Relaxed structures from a DFT study of these cases, among others:
- the reaction HBr(g) → HBr(surface, split or whole) on initially bare wurtzite ZnO(10-10), after adsorbing 0.7 HBr per nm²
- the reaction HBr(g) → HBr(surface, split or whole) on initially bare wurtzite ZnO(10-10), after adsorbing 1.5 HBr per nm²
- the removal of one surface atom as ZnBr2(g) on initially bare wurtzite ZnO(10-10), after adsorbing 1.5 HBr per nm²
- the removal of one surface atom as H2O(g) on initially bare wurtzite ZnO(10-10), after adsorbing 1.5 HBr per nm²
- the reaction HBr(g) → HBr(surface, split or whole) on initially bare wurtzite ZnO(10-10), after adsorbing 3.0 HBr per nm²
- the removal of one surface atom as ZnBr2(g) on initially bare wurtzite ZnO(10-10), after adsorbing 3.0 HBr per nm²
- the removal of one surface atom as H2O(g) on initially bare wurtzite ZnO(10-10), after adsorbing 3.0 HBr per nm²
- the reaction HBr(g) → HBr(surface, split or whole) on initially bare wurtzite ZnO(10-10), after adsorbing 4.5 HBr per nm²

They can include metastable forms and reference structures, such as a clean host or a free molecule. Learned potentials proposed many of the starting structures, and made any amorphous part.

The surface at one coverage (BrHO64Zn64), relaxed in r2SCAN+rVV10 with the first 64 atoms held:
130
Lattice="12.9027 0 0 0 10.3924 0 0 0 29" pbc="T T F"
O 1.611 1.972 2
O 4.837 1.972 2
O 8.062 1.972 2
O 11.288 1.972 2
O 1.611 7.168 2
O 4.837 7.168 2
O 8.062 7.168 2
O 11.288 7.168 2
Zn 1.607 0.163 2.344
Zn 4.833 0.163 2.344
Zn 8.059 0.163 2.344
Zn 11.284 0.163 2.344
Zn 1.607 5.359 2.344
Zn 4.833 5.359 2.344
Zn 8.059 5.359 2.344
Zn 11.284 5.359 2.344
Zn 3.224 2.578 2.815
Zn 6.45 2.578 2.815
Zn 9.675 2.578 2.815
Zn 12.901 2.578 2.815
Zn 3.224 7.774 2.815
Zn 6.45 7.774 2.815
Zn 9.675 7.774 2.815
Zn 12.901 7.774 2.815
O 3.22 4.541 2.964
O 6.446 4.541 2.964
O 9.671 4.541 2.964
O 12.897 4.541 2.964
O 3.22 9.737 2.964
O 6.446 9.737 2.964
O 9.671 9.737 2.964
O 12.897 9.737 2.964
O 0.003 1.941 4.765
O 3.228 1.941 4.765
O 6.454 1.941 4.765
O 9.68 1.941 4.765
O 0.003 7.137 4.765
O 3.228 7.137 4.765
O 6.454 7.137 4.765
O 9.68 7.137 4.765
Zn -0.001 5.179 4.878
Zn 3.225 5.179 4.878
Zn 6.45 5.179 4.878
Zn 9.676 5.179 4.878
Zn -0.001 10.376 4.878
Zn 3.225 10.376 4.878
Zn 6.45 10.376 4.878
Zn 9.676 10.376 4.878
Zn 1.616 2.556 5.675
Zn 4.841 2.556 5.675
Zn 8.067 2.556 5.675
Zn 11.293 2.556 5.675
Zn 1.616 7.752 5.675
Zn 4.841 7.752 5.675
Zn 8.067 7.752 5.675
Zn 11.293 7.752 5.675
O 1.612 4.53 5.758
O 4.838 4.53 5.758
O 8.064 4.53 5.758
O 11.289 4.53 5.758
O 1.612 9.726 5.758
O 4.838 9.726 5.758
O 8.064 9.726 5.758
O 11.289 9.726 5.758
O 8.051 1.932 7.543
O 11.309 1.928 7.54
O 1.587 1.949 7.589
O 4.855 1.956 7.588
Zn 4.833 5.147 7.635
Zn 11.321 5.148 7.629
Zn 8.049 5.172 7.611
O 1.616 7.118 7.559
O 4.844 7.124 7.564
O 8.052 7.139 7.561
O 11.302 7.122 7.559
Zn 1.603 10.365 7.643
Zn 4.831 10.371 7.635
Zn 8.073 10.357 7.639
Zn 11.297 10.354 7.641
Zn 1.612 5.138 7.652
Zn 9.685 2.579 8.406
Zn 0.009 7.779 8.447
Zn 3.224 7.775 8.44
Zn 6.445 7.801 8.437
Zn 9.685 7.768 8.424
Zn 3.216 2.581 8.454
Zn 6.489 2.561 8.504
Zn 12.86 2.557 8.54
O 9.663 4.55 8.493
O 3.224 9.736 8.542
O 9.681 9.713 8.527
O 6.446 9.754 8.548
O 0.004 4.521 8.559
O 3.236 4.541 8.567
O 6.463 4.534 8.554
O 0.002 9.737 8.564
O 9.694 1.958 10.224
O 0.006 7.099 10.347
O 9.652 7.088 10.341
O 3.217 1.95 10.377
O 6.513 1.999 10.443
Zn 9.777 5.125 10.362
Zn 6.379 5.177 10.416
O 3.239 7.131 10.358
O 6.468 7.132 10.363
Zn 6.443 0.014 10.484
Zn 9.717 0.016 10.46
O 12.814 1.958 10.468
Zn 12.9 5.121 10.517
Zn 3.229 5.162 10.522
Zn 3.211 10.372 10.49
Zn 12.883 10.381 10.527
Zn 8.084 8.007 10.92
Zn 1.569 2.726 11.008
Zn 4.837 2.736 11.007
Zn 1.605 7.939 10.965
Zn 11.284 7.9 10.957
Zn 4.845 7.971 10.963
Zn 8.173 2.439 11.337
Zn 11.167 2.659 11.345
O 1.625 4.546 11.328
O 8.067 4.509 11.289
O 11.281 4.547 11.312
O 4.856 4.559 11.349
O 11.276 9.705 11.295
O 1.607 9.751 11.302
O 4.839 9.781 11.296
O 8.076 9.806 11.258
H 8.143 4.753 12.221
Br 9.548 2.214 13.322

The surface at one coverage (Br2H2O64Zn64), relaxed in r2SCAN+rVV10 with the first 64 atoms held:
132
Lattice="12.9027 0 0 0 10.3924 0 0 0 29" pbc="T T F"
O 1.611 1.972 2
O 4.837 1.972 2
O 8.062 1.972 2
O 11.288 1.972 2
O 1.611 7.168 2
O 4.837 7.168 2
O 8.062 7.168 2
O 11.288 7.168 2
Zn 1.607 0.163 2.344
Zn 4.833 0.163 2.344
Zn 8.059 0.163 2.344
Zn 11.284 0.163 2.344
Zn 1.607 5.359 2.344
Zn 4.833 5.359 2.344
Zn 8.059 5.359 2.344
Zn 11.284 5.359 2.344
Zn 3.224 2.578 2.815
Zn 6.45 2.578 2.815
Zn 9.675 2.578 2.815
Zn 12.901 2.578 2.815
Zn 3.224 7.774 2.815
Zn 6.45 7.774 2.815
Zn 9.675 7.774 2.815
Zn 12.901 7.774 2.815
O 3.22 4.541 2.964
O 6.446 4.541 2.964
O 9.671 4.541 2.964
O 12.897 4.541 2.964
O 3.22 9.737 2.964
O 6.446 9.737 2.964
O 9.671 9.737 2.964
O 12.897 9.737 2.964
O 0.003 1.941 4.765
O 3.228 1.941 4.765
O 6.454 1.941 4.765
O 9.68 1.941 4.765
O 0.003 7.137 4.765
O 3.228 7.137 4.765
O 6.454 7.137 4.765
O 9.68 7.137 4.765
Zn -0.001 5.179 4.878
Zn 3.225 5.179 4.878
Zn 6.45 5.179 4.878
Zn 9.676 5.179 4.878
Zn -0.001 10.376 4.878
Zn 3.225 10.376 4.878
Zn 6.45 10.376 4.878
Zn 9.676 10.376 4.878
Zn 1.616 2.556 5.675
Zn 4.841 2.556 5.675
Zn 8.067 2.556 5.675
Zn 11.293 2.556 5.675
Zn 1.616 7.752 5.675
Zn 4.841 7.752 5.675
Zn 8.067 7.752 5.675
Zn 11.293 7.752 5.675
O 1.612 4.53 5.758
O 4.838 4.53 5.758
O 8.064 4.53 5.758
O 11.289 4.53 5.758
O 1.612 9.726 5.758
O 4.838 9.726 5.758
O 8.064 9.726 5.758
O 11.289 9.726 5.758
O 8.041 1.927 7.541
O 11.326 1.94 7.541
O 8.031 7.136 7.541
O 11.316 7.123 7.541
O 1.589 1.941 7.591
O 4.859 1.948 7.591
Zn 1.624 5.161 7.644
Zn 4.85 5.159 7.641
Zn 8.039 5.178 7.61
Zn 11.314 5.156 7.625
O 1.595 7.145 7.591
O 4.866 7.138 7.591
Zn 1.602 10.355 7.641
Zn 4.829 10.357 7.644
Zn 8.04 10.353 7.624
Zn 11.315 10.374 7.61
Zn 9.681 2.575 8.386
Zn 9.677 7.771 8.385
Zn 3.223 2.577 8.453
Zn 6.488 2.558 8.521
Zn 12.872 2.586 8.529
O 9.659 4.53 8.461
Zn 3.232 7.774 8.453
Zn 6.485 7.782 8.529
Zn 12.869 7.754 8.521
O 9.695 9.726 8.461
O 0.013 4.546 8.555
O 3.241 4.541 8.557
O 6.468 4.533 8.579
O 3.212 9.738 8.557
O 6.44 9.742 8.555
O 12.887 9.73 8.579
O 9.716 1.911 10.195
O 9.641 7.108 10.195
Zn 9.748 5.166 10.313
Zn 9.607 10.361 10.313
O 3.215 1.939 10.381
O 3.239 7.135 10.381
O 12.824 1.938 10.46
O 6.534 1.963 10.455
Zn 0.001 5.156 10.501
Zn 3.249 5.158 10.51
Zn 6.415 5.181 10.454
O 6.533 7.135 10.461
O 12.823 7.159 10.455
Zn 0.038 10.377 10.454
Zn 3.204 10.354 10.511
Zn 6.452 10.352 10.502
Zn 1.577 2.742 10.994
Zn 4.857 2.71 11
Zn 1.598 7.906 11
Zn 4.878 7.938 10.994
O 11.268 4.559 11.242
O 8.087 9.756 11.243
Zn 8.207 2.408 11.334
Zn 11.173 2.683 11.288
O 4.865 4.535 11.333
O 8.1 4.456 11.308
O 1.624 4.562 11.303
Zn 11.15 7.604 11.334
Zn 8.184 7.88 11.288
O 1.587 9.731 11.333
O 11.255 9.653 11.308
O 4.829 9.759 11.305
H 8.238 4.777 12.212
H 11.116 9.974 12.212
Br 9.689 2.047 13.274
Br 9.668 7.242 13.274

The surface at one coverage (Br4H4O64Zn64), relaxed in r2SCAN+rVV10 with the first 64 atoms held:
136
Lattice="12.9027 0 0 0 10.3924 0 0 0 29" pbc="T T F"
O 1.611 1.972 2
O 4.837 1.972 2
O 8.062 1.972 2
O 11.288 1.972 2
O 1.611 7.168 2
O 4.837 7.168 2
O 8.062 7.168 2
O 11.288 7.168 2
Zn 1.607 0.163 2.344
Zn 4.833 0.163 2.344
Zn 8.059 0.163 2.344
Zn 11.284 0.163 2.344
Zn 1.607 5.359 2.344
Zn 4.833 5.359 2.344
Zn 8.059 5.359 2.344
Zn 11.284 5.359 2.344
Zn 3.224 2.578 2.815
Zn 6.45 2.578 2.815
Zn 9.675 2.578 2.815
Zn 12.901 2.578 2.815
Zn 3.224 7.774 2.815
Zn 6.45 7.774 2.815
Zn 9.675 7.774 2.815
Zn 12.901 7.774 2.815
O 3.22 4.541 2.964
O 6.446 4.541 2.964
O 9.671 4.541 2.964
O 12.897 4.541 2.964
O 3.22 9.737 2.964
O 6.446 9.737 2.964
O 9.671 9.737 2.964
O 12.897 9.737 2.964
O 0.003 1.941 4.765
O 3.228 1.941 4.765
O 6.454 1.941 4.765
O 9.68 1.941 4.765
O 0.003 7.137 4.765
O 3.228 7.137 4.765
O 6.454 7.137 4.765
O 9.68 7.137 4.765
Zn -0.001 5.179 4.878
Zn 3.225 5.179 4.878
Zn 6.45 5.179 4.878
Zn 9.676 5.179 4.878
Zn -0.001 10.376 4.878
Zn 3.225 10.376 4.878
Zn 6.45 10.376 4.878
Zn 9.676 10.376 4.878
Zn 1.616 2.556 5.675
Zn 4.841 2.556 5.675
Zn 8.067 2.556 5.675
Zn 11.293 2.556 5.675
Zn 1.616 7.752 5.675
Zn 4.841 7.752 5.675
Zn 8.067 7.752 5.675
Zn 11.293 7.752 5.675
O 1.612 4.53 5.758
O 4.838 4.53 5.758
O 8.064 4.53 5.758
O 11.289 4.53 5.758
O 1.612 9.726 5.758
O 4.838 9.726 5.758
O 8.064 9.726 5.758
O 11.289 9.726 5.758
O 4.791 1.936 7.569
O 11.243 1.936 7.569
O 1.668 1.958 7.567
O 8.119 1.958 7.567
Zn 1.649 5.161 7.626
Zn 4.827 5.188 7.612
Zn 8.1 5.161 7.626
Zn 11.278 5.188 7.612
O 1.663 7.132 7.569
O 8.114 7.132 7.569
O 4.786 7.155 7.567
O 11.238 7.154 7.567
Zn 1.626 10.384 7.612
Zn 4.803 10.357 7.626
Zn 8.077 10.384 7.612
Zn 11.255 10.358 7.626
Zn 0 2.572 8.392
Zn 6.451 2.572 8.392
Zn 0.003 7.769 8.392
Zn 6.454 7.769 8.392
O 6.447 4.535 8.473
O 12.899 4.535 8.473
O 0.005 9.731 8.473
O 6.456 9.731 8.473
Zn 3.232 2.564 8.599
Zn 9.683 2.565 8.599
O 3.257 4.542 8.584
O 9.708 4.542 8.584
Zn 3.222 7.761 8.599
Zn 9.674 7.76 8.599
O 3.196 9.738 8.584
O 9.647 9.738 8.583
O 0.034 1.911 10.212
O 6.484 1.912 10.212
O 6.42 7.108 10.211
O 12.871 7.109 10.212
Zn 0.085 5.16 10.332
Zn 6.537 5.159 10.332
Zn 6.367 10.356 10.333
Zn 12.819 10.355 10.332
O 3.229 1.962 10.548
O 9.68 1.961 10.548
Zn 3.194 5.172 10.457
Zn 9.645 5.172 10.457
O 3.225 7.157 10.548
O 9.676 7.158 10.548
Zn 3.259 10.368 10.457
Zn 9.711 10.368 10.456
Zn 4.955 2.402 11.342
Zn 11.406 2.401 11.342
Zn 1.517 2.658 11.302
Zn 7.969 2.657 11.303
O 1.613 4.544 11.264
O 4.881 4.458 11.31
O 8.064 4.543 11.264
O 11.332 4.458 11.31
Zn 1.499 7.597 11.341
Zn 7.95 7.598 11.341
Zn 4.937 7.854 11.303
Zn 11.388 7.854 11.304
O 1.572 9.654 11.31
O 4.84 9.739 11.265
O 8.024 9.655 11.31
O 11.291 9.74 11.265
H 5.01 4.771 12.218
H 11.462 4.77 12.218
H 1.443 9.966 12.219
H 7.894 9.967 12.218
Br 0.005 2.049 13.277
Br 6.458 2.05 13.278
Br 6.447 7.244 13.277
Br 12.898 7.247 13.278

The surface at one coverage (Br6H6O64Zn64), relaxed in r2SCAN+rVV10 with the first 64 atoms held:
140
Lattice="12.9027 0 0 0 10.3924 0 0 0 29" pbc="T T F"
O 1.611 1.972 2
O 4.837 1.972 2
O 8.062 1.972 2
O 11.288 1.972 2
O 1.611 7.168 2
O 4.837 7.168 2
O 8.062 7.168 2
O 11.288 7.168 2
Zn 1.607 0.163 2.344
Zn 4.833 0.163 2.344
Zn 8.059 0.163 2.344
Zn 11.284 0.163 2.344
Zn 1.607 5.359 2.344
Zn 4.833 5.359 2.344
Zn 8.059 5.359 2.344
Zn 11.284 5.359 2.344
Zn 3.224 2.578 2.815
Zn 6.45 2.578 2.815
Zn 9.675 2.578 2.815
Zn 12.901 2.578 2.815
Zn 3.224 7.774 2.815
Zn 6.45 7.774 2.815
Zn 9.675 7.774 2.815
Zn 12.901 7.774 2.815
O 3.22 4.541 2.964
O 6.446 4.541 2.964
O 9.671 4.541 2.964
O 12.897 4.541 2.964
O 3.22 9.737 2.964
O 6.446 9.737 2.964
O 9.671 9.737 2.964
O 12.897 9.737 2.964
O 0.003 1.941 4.765
O 3.228 1.941 4.765
O 6.454 1.941 4.765
O 9.68 1.941 4.765
O 0.003 7.137 4.765
O 3.228 7.137 4.765
O 6.454 7.137 4.765
O 9.68 7.137 4.765
Zn -0.001 5.179 4.878
Zn 3.225 5.179 4.878
Zn 6.45 5.179 4.878
Zn 9.676 5.179 4.878
Zn -0.001 10.376 4.878
Zn 3.225 10.376 4.878
Zn 6.45 10.376 4.878
Zn 9.676 10.376 4.878
Zn 1.616 2.556 5.675
Zn 4.841 2.556 5.675
Zn 8.067 2.556 5.675
Zn 11.293 2.556 5.675
Zn 1.616 7.752 5.675
Zn 4.841 7.752 5.675
Zn 8.067 7.752 5.675
Zn 11.293 7.752 5.675
O 1.612 4.53 5.758
O 4.838 4.53 5.758
O 8.064 4.53 5.758
O 11.289 4.53 5.758
O 1.612 9.726 5.758
O 4.838 9.726 5.758
O 8.064 9.726 5.758
O 11.289 9.726 5.758
O 8.065 1.926 7.531
O 1.614 7.122 7.531
O 1.614 1.958 7.594
O 4.832 1.954 7.568
O 11.3 1.954 7.568
Zn 1.613 5.151 7.627
Zn 4.843 5.184 7.614
Zn 8.065 5.19 7.609
Zn 11.287 5.184 7.614
O 4.849 7.15 7.568
O 8.066 7.155 7.594
O 11.283 7.15 7.568
Zn 8.065 10.347 7.627
Zn 1.613 10.386 7.609
Zn 4.835 10.38 7.614
Zn 11.294 10.38 7.614
Zn 3.233 2.562 8.548
Zn 6.472 2.565 8.472
Zn 9.659 2.565 8.472
Zn 12.898 2.562 8.548
O 3.248 4.528 8.52
O 12.881 4.528 8.52
O 6.459 4.551 8.549
O 9.671 4.551 8.549
Zn 0.021 7.761 8.472
Zn 3.208 7.761 8.472
Zn 6.447 7.758 8.549
Zn 9.684 7.758 8.547
O 0.007 9.747 8.549
O 3.219 9.747 8.549
O 6.43 9.724 8.521
O 9.699 9.724 8.52
O 6.513 1.942 10.304
O 9.618 1.941 10.303
O 0.062 7.137 10.303
O 3.166 7.137 10.304
O 3.265 1.934 10.439
O 12.865 1.933 10.439
Zn 0.095 5.178 10.378
Zn 3.132 5.178 10.378
Zn 6.483 5.182 10.385
Zn 9.647 5.182 10.385
O 6.415 7.129 10.44
O 9.717 7.13 10.438
Zn 0.032 10.378 10.385
Zn 3.196 10.379 10.385
Zn 6.547 10.375 10.378
Zn 9.583 10.374 10.378
O 8.065 9.687 11.25
Zn 4.909 2.459 11.328
Zn 11.221 2.459 11.327
O 8.065 4.389 11.309
O 1.614 4.491 11.25
O 4.829 4.507 11.298
O 11.301 4.507 11.298
Zn 4.77 7.656 11.327
Zn 11.361 7.655 11.328
O 1.614 9.585 11.309
O 4.85 9.703 11.298
O 11.28 9.703 11.298
Zn 1.614 2.62 11.466
Zn 8.066 7.816 11.466
Zn 8.066 2.337 11.551
Zn 1.614 7.533 11.551
H 4.789 4.806 12.221
H 8.066 4.846 12.187
H 11.34 4.804 12.222
H 1.614 10.042 12.187
H 4.89 10.001 12.221
H 11.241 10.001 12.221
Br 6.121 2.03 13.352
Br 10.007 2.031 13.351
Br 3.559 7.225 13.352
Br 12.576 7.227 13.351
Br 1.614 1.427 13.492
Br 8.076 6.623 13.492

The surface at one coverage (Br8H8O64Zn64), relaxed in r2SCAN+rVV10 with the first 64 atoms held:
144
Lattice="12.9027 0 0 0 10.3924 0 0 0 29" pbc="T T F"
O 1.611 1.972 2
O 4.837 1.972 2
O 8.062 1.972 2
O 11.288 1.972 2
O 1.611 7.168 2
O 4.837 7.168 2
O 8.062 7.168 2
O 11.288 7.168 2
Zn 1.607 0.163 2.344
Zn 4.833 0.163 2.344
Zn 8.059 0.163 2.344
Zn 11.284 0.163 2.344
Zn 1.607 5.359 2.344
Zn 4.833 5.359 2.344
Zn 8.059 5.359 2.344
Zn 11.284 5.359 2.344
Zn 3.224 2.578 2.815
Zn 6.45 2.578 2.815
Zn 9.675 2.578 2.815
Zn 12.901 2.578 2.815
Zn 3.224 7.774 2.815
Zn 6.45 7.774 2.815
Zn 9.675 7.774 2.815
Zn 12.901 7.774 2.815
O 3.22 4.541 2.964
O 6.446 4.541 2.964
O 9.671 4.541 2.964
O 12.897 4.541 2.964
O 3.22 9.737 2.964
O 6.446 9.737 2.964
O 9.671 9.737 2.964
O 12.897 9.737 2.964
O 0.003 1.941 4.765
O 3.228 1.941 4.765
O 6.454 1.941 4.765
O 9.68 1.941 4.765
O 0.003 7.137 4.765
O 3.228 7.137 4.765
O 6.454 7.137 4.765
O 9.68 7.137 4.765
Zn -0.001 5.179 4.878
Zn 3.225 5.179 4.878
Zn 6.45 5.179 4.878
Zn 9.676 5.179 4.878
Zn -0.001 10.376 4.878
Zn 3.225 10.376 4.878
Zn 6.45 10.376 4.878
Zn 9.676 10.376 4.878
Zn 1.616 2.556 5.675
Zn 4.841 2.556 5.675
Zn 8.067 2.556 5.675
Zn 11.293 2.556 5.675
Zn 1.616 7.752 5.675
Zn 4.841 7.752 5.675
Zn 8.067 7.752 5.675
Zn 11.293 7.752 5.675
O 1.612 4.53 5.758
O 4.838 4.53 5.758
O 8.064 4.53 5.758
O 11.289 4.53 5.758
O 1.612 9.726 5.758
O 4.838 9.726 5.758
O 8.064 9.726 5.758
O 11.289 9.726 5.758
O 1.606 1.935 7.545
O 8.035 1.93 7.548
O 11.261 1.935 7.549
O 1.627 7.155 7.538
O 4.821 1.954 7.573
Zn 1.636 5.197 7.604
Zn 4.846 5.173 7.624
Zn 8.069 5.173 7.622
Zn 11.292 5.177 7.625
O 4.851 7.145 7.576
O 8.061 7.148 7.596
O 11.312 7.144 7.56
Zn 1.606 10.365 7.615
Zn 4.847 10.379 7.612
Zn 8.08 10.356 7.627
Zn 11.283 10.362 7.617
Zn 12.883 2.61 8.385
Zn 3.2 2.565 8.503
Zn 6.453 2.573 8.511
Zn 9.654 2.562 8.536
O 9.68 4.542 8.519
O 0.035 4.559 8.52
Zn 9.704 7.706 8.54
Zn 0.024 7.759 8.495
Zn 3.222 7.764 8.488
O 3.227 9.744 8.545
O 6.444 9.718 8.542
O 9.693 9.68 8.532
O 3.226 4.54 8.558
O 6.451 4.554 8.56
Zn 6.45 7.739 8.557
O 0 9.747 8.57
Zn 6.489 0.065 10.348
Zn 9.687 0.054 10.342
O 9.538 1.917 10.319
O 0.023 1.96 10.253
O 0.105 7.115 10.321
O 3.165 7.125 10.324
Zn 3.216 0.014 10.368
O 3.101 1.956 10.358
O 6.371 1.992 10.385
Zn 9.71 4.99 10.446
Zn 6.547 5.096 10.442
Zn 0.043 5.168 10.386
Zn 3.22 5.189 10.39
O 9.772 7.023 10.397
Zn 12.86 10.379 10.409
O 6.418 7.091 10.466
H 12.158 2.359 10.712
O 11.398 4.346 11.129
O 8.067 9.582 11.141
O 4.828 4.483 11.293
Zn 8.12 7.59 11.319
O 11.255 9.631 11.311
O 1.606 9.673 11.315
O 4.862 9.687 11.262
Zn 4.792 2.458 11.391
O 1.655 4.432 11.427
O 8.098 4.497 11.404
Zn 4.782 7.646 11.365
Zn 11.357 7.554 11.387
Zn 8.113 2.512 11.457
Zn 1.65 2.383 11.633
Zn 1.62 7.64 11.557
H 11.302 4.234 12.1
H 8.042 9.972 12.057
H 4.806 10.046 12.171
H 11.306 9.986 12.215
H 1.54 10.066 12.21
H 4.966 4.716 12.252
H 1.613 4.812 12.319
Br 0.226 1.454 13.293
Br 7.712 1.22 13.397
Br 3.852 1.653 13.383
Zn 8.233 4.909 13.41
Br 12.69 7.212 13.351
Br 3.486 7.376 13.359
Br 8.645 7.421 13.61
Br 10.246 3.967 14.09
Br 6.027 4.734 14.167

The surface at one coverage (Br12H12O64Zn64), relaxed in r2SCAN+rVV10 with the first 64 atoms held:
152
Lattice="12.9027 0 0 0 10.3924 0 0 0 29" pbc="T T F"
O 1.611 1.972 2
O 4.837 1.972 2
O 8.062 1.972 2
O 11.288 1.972 2
O 1.611 7.168 2
O 4.837 7.168 2
O 8.062 7.168 2
O 11.288 7.168 2
Zn 1.607 0.163 2.344
Zn 4.833 0.163 2.344
Zn 8.059 0.163 2.344
Zn 11.284 0.163 2.344
Zn 1.607 5.359 2.344
Zn 4.833 5.359 2.344
Zn 8.059 5.359 2.344
Zn 11.284 5.359 2.344
Zn 3.224 2.578 2.815
Zn 6.45 2.578 2.815
Zn 9.675 2.578 2.815
Zn 12.901 2.578 2.815
Zn 3.224 7.774 2.815
Zn 6.45 7.774 2.815
Zn 9.675 7.774 2.815
Zn 12.901 7.774 2.815
O 3.22 4.541 2.964
O 6.446 4.541 2.964
O 9.671 4.541 2.964
O 12.897 4.541 2.964
O 3.22 9.737 2.964
O 6.446 9.737 2.964
O 9.671 9.737 2.964
O 12.897 9.737 2.964
O 0.003 1.941 4.765
O 3.228 1.941 4.765
O 6.454 1.941 4.765
O 9.68 1.941 4.765
O 0.003 7.137 4.765
O 3.228 7.137 4.765
O 6.454 7.137 4.765
O 9.68 7.137 4.765
Zn -0.001 5.179 4.878
Zn 3.225 5.179 4.878
Zn 6.45 5.179 4.878
Zn 9.676 5.179 4.878
Zn -0.001 10.376 4.878
Zn 3.225 10.376 4.878
Zn 6.45 10.376 4.878
Zn 9.676 10.376 4.878
Zn 1.616 2.556 5.675
Zn 4.841 2.556 5.675
Zn 8.067 2.556 5.675
Zn 11.293 2.556 5.675
Zn 1.616 7.752 5.675
Zn 4.841 7.752 5.675
Zn 8.067 7.752 5.675
Zn 11.293 7.752 5.675
O 1.612 4.53 5.758
O 4.838 4.53 5.758
O 8.064 4.53 5.758
O 11.289 4.53 5.758
O 1.612 9.726 5.758
O 4.838 9.726 5.758
O 8.064 9.726 5.758
O 11.289 9.726 5.758
O 11.289 1.946 7.533
O 4.838 7.143 7.534
O 1.589 1.939 7.57
O 4.856 1.941 7.582
O 8.055 1.956 7.562
Zn 1.633 5.191 7.62
Zn 4.857 5.184 7.618
Zn 8.051 5.16 7.615
Zn 11.298 5.164 7.623
O 8.041 7.134 7.57
O 11.307 7.137 7.582
O 1.603 7.152 7.562
Zn 1.598 10.357 7.614
Zn 4.847 10.36 7.623
Zn 8.085 10.387 7.62
Zn 11.308 10.38 7.618
Zn 3.222 2.614 8.405
Zn 9.673 7.808 8.408
Zn 9.691 2.535 8.517
Zn 12.886 2.574 8.507
O 0.016 4.545 8.534
O 9.67 4.537 8.532
O 3.247 4.557 8.545
Zn 3.24 7.731 8.517
Zn 6.435 7.771 8.505
O 3.218 9.733 8.529
O 6.468 9.741 8.534
O 9.699 9.752 8.546
Zn 6.467 2.53 8.567
O 6.454 4.51 8.554
Zn 0.016 7.728 8.567
O 0.003 9.708 8.555
O 9.714 1.913 10.33
O 12.612 1.883 10.314
O 3.172 1.954 10.29
O 3.261 7.111 10.331
O 6.17 7.078 10.314
O 9.624 7.15 10.294
Zn 9.724 0.005 10.435
O 6.522 1.908 10.449
Zn 0.118 5.069 10.416
Zn 9.612 5.124 10.366
Zn 3.27 5.204 10.434
Zn 6.371 5.165 10.392
O 0.072 7.106 10.449
Zn 3.159 10.32 10.362
Zn 6.569 10.262 10.417
Zn 12.821 10.364 10.394
H 11.689 2.083 10.574
H 5.252 7.283 10.582
H 2.463 2.456 10.742
H 8.914 7.652 10.744
O 1.707 4.287 11.175
O 8.16 9.485 11.178
Zn 8.185 2.455 11.342
O 4.836 4.301 11.307
O 8.019 4.492 11.285
O 11.286 5.061 11.285
Zn 1.733 7.655 11.343
O 11.289 9.497 11.31
O 1.568 9.693 11.286
O 4.834 10.247 11.278
Zn 4.866 2.185 11.442
Zn 11.319 7.38 11.446
H 1.61 4.261 12.141
H 8.062 9.461 12.143
H 4.94 4.571 12.242
H 11.363 4.614 12.154
H 7.905 4.81 12.212
H 4.907 9.805 12.15
H 11.393 9.768 12.245
H 1.453 10.011 12.213
Br 8.732 1.841 13.585
Br 3.774 2.098 13.589
Br 2.273 7.037 13.588
Br 10.237 7.311 13.601
Br 0.085 0 13.979
Br 12.551 4.001 13.966
Br 6.531 5.195 13.97
Br 6.102 9.198 13.965
Zn 4.905 0.479 15.109
Zn 7.694 3.471 15.129
Zn 11.36 5.681 15.109
Zn 1.24 8.664 15.139
Br 9.518 4.592 16.363
Br 3.067 9.78 16.366
Br 6.27 2.008 16.486
Br 12.724 7.2 16.5
